Computed values

We ran r2SCAN on r2SCAN+rVV10 geometries on a Ru atom (bonded to 7 C, and to 3 Ru of the surface) of intact adsorbed tricarbonyl(1,3-cyclohexadiene)ruthenium on Ru(0001) with a quarter monolayer of atomic oxygen adsorbed at hcp hollows in a (2×2) arrangement (adsorbate coverage of 0.99 per nm²) and found that its Q$_{Bader}$ of Ru (ground state) is 0.70 e, its final-state Bader charge of Ru, including the core-hole charge is 0.29 e and its increase in the adsorbate's Bader electron population with the core hole (an overestimate of the charge transfer) is 0.94. When the second transition state in the aqueous cleavage of the Ge-H bond of GeF3-H by HF (3 further explicit waters, etchant at 1 mol/L, associative path; at this point: Ge-F forms and H transfer) is calculated with B3LYP-D4/C-PCM, the distance between the central Ge and the leaving H is 1.518 Å, the magnitude of the unstable-mode frequency is 74 cm^-1, the Ge···F distance for the bond being formed is 2.667 Å and the angle θ between the incipient bond and the bond to the leaving group (LG) is 74 °. When an In atom (with a share of the trapped electrons; neighbours O at 2.09, 2.12, 2.15 and 2.50 Å; nearest metal In at 2.92 Å; 3.59 Å from the defect) at interstitial H (charge -1; as a hydroxyl; nearest metals Ga at 2.4 Å, In at 2.8 Å, In at 2.9 Å, In at 3.1 Å and Ga at 3.1 Å) in amorphous In-Ga-Zn-O (In:Ga:Zn = 3:2:1) is calculated with r²SCAN (remark: such values missed their lab check, which had only other elements; a learned potential made the glass; metals trap two of the electrons, and in HSE06 such forms are almost never as stable as charge +1; includes a lasting rearrangement of the glass), the ¹¹⁵In NQCC (C_Q) is 176 MHz and the electric field gradient asymmetry parameter is 0.56. We ran PW6B95-D3(BJ)//ωB97X-D3(BJ) on the reactant complex of the gas-phase ligand exchange Ir(acac)(CO)2 + Al(CH3)2Cl → IrCl(CO)2 + Al(acac)(CH3)2 (singlet; acac: acetylacetonate) (remark: not checked against measurements) and found that its H$_{rel}$ (298 K, separated reactants as zero) is -65.7 kJ/mol.